Formula; Space group; Method; Result
LaPt2Al2; #129; r²SCAN; "theoretical density 9.947 g/cm3; mean distance to the closest neighbouring atom 2.681 Å; cell length a 4.351 Å; c-axis lattice parameter 10.28 Å; avg. 1NN shell distance (Pt site) 2.539 Å"
C2H6Te6; P21/c; r²SCAN+D3(BJ); "theoretical density 4.397 g/cm3; mean distance to the closest neighbouring atom 1.688 Å; cell length a 10.18 Å; lattice constant b 3.703 Å; c-axis lattice parameter 16.29 Å; conventional-cell β 101.7 degrees"
Li2MnSiSe4; #82; r²SCAN; "theoretical density 3.652 g/cm3; mean distance to the closest neighbouring atom 2.385 Å; cell length a 5.875 Å; c-axis lattice parameter 10.87 Å; mean Li-site bond distance (CN = 4) 2.570 Å"
ordered Sn0.8Si0.2C; #160; r²SCAN+rVV10; "theoretical density 5.744 g/cm3; mean distance to the closest neighbouring atom 2.026 Å; cell length a 3.304 Å; c-axis lattice parameter 51.65 Å; avg. 1NN shell distance (Sn site) 2.147 Å"